Computed values

1. hexagonal IrMgP (space group P-6m2, #187): DFT-r2SCAN (remark: doubtful) average electron speed at the Fermi level 6.544 10⁵ m/s
2. γ-CuTi-type AgTi: revTPSS (remark: doubtful) average electron speed at the Fermi level 4.031 10⁵ m/s
3. tetragonal InCuSn2 (space group P4/mmm, #123): DFT (LDA) (remark: doubtful) average electron speed at the Fermi level 10.42 10⁵ m/s
4. tetragonal AlAg (space group I4_1/amd, #141), on the lattice of AgIn: DFT-PBEsol (remark: doubtful) average electron speed at the Fermi level 9.831 10⁵ m/s
5. LuIn2Al (space group P4/mmm): vdW-DF2 (remark: doubtful) average electron speed at the Fermi level 7.634 10⁵ m/s
6. hcp Cd (space group P63/mmc), -2.25% uniaxial strain along [11-20]: DFT-PBEsol (remark: doubtful) average electron speed at the Fermi level 12.10 10⁵ m/s, energy difference ΔE with respect to the unstrained lattice 2.002 meV atom⁻¹
7. rhombohedral GaCoBa2 (space group R3m, #160), on the lattice of Ba2PtGa: DFT-PBEsol (remark: doubtful) average electron speed at the Fermi level 1.888 10⁵ m/s
8. TaVMoRu (space group F-43m): DFT-HSE06 (remark: doubtful) average electron speed at the Fermi level 3.167 10⁵ m/s
9. ScZrRh2 (space group P4/mmm): DFT-HSE06 (remark: doubtful) average electron speed at the Fermi level 4.427 10⁵ m/s
10. orthorhombic CuNiRuNb (space group Pmmm, #47): AM05 average electron speed at the Fermi level 3.789 10⁵ m/s
11. rhombohedral CuIrBa2 (space group R3m, #160), -0.75% biaxial strain in the (0001) plane: DFT-PBEsol (remark: doubtful) average electron speed at the Fermi level 2.759 10⁵ m/s
12. RuPtGa2 (space group Fm-3m): DFT-PBEsol (remark: doubtful) average electron speed at the Fermi level 4.402 10⁵ m/s
13. cubic ordered Zn0.75Cd0.25 (space group Pm-3m, #221): WC (remark: doubtful) average electron speed at the Fermi level 13.10 10⁵ m/s
14. hexagonal CuLa (space group P6_3/mmc, #194), on the lattice of LaIr: DFT-PBEsol (remark: doubtful) average electron speed at the Fermi level 2.675 10⁵ m/s
15. tetragonal Sn3In (space group I4/mmm, #139): rev-vdW-DF2 average electron speed at the Fermi level 11.71 10⁵ m/s
16. tetragonal Zn3Ta (space group P4/mmm, #123): r2SCAN+SOC (remark: doubtful) average electron speed at the Fermi level 6.469 10⁵ m/s